First-principles data

[SevenNet-0+D3(BJ) (machine-learned potential)] Ba2AuO2F [R-3m]: volume = 23.1 Å³ per atom
[r²SCAN] Pd2NiGe4 [#166]: volume = 16.4 Å³ per atom